Simulation summary

Ga in place of one Si atom in the top plane of the Si-terminated TaSi2(10-12) surface by rev-vdW-DF2 → vertical position of Ga above the clean surface's outermost atoms 0.19 Å, off-centre displacement of the gallium atom 0.19 Å, Ga–Si NN distance 2.60 Å, Ga–Ta NN distance 2.75 Å, Bader charge of the gallium atom -0.16 e, max. host atom displacement 0.05 Å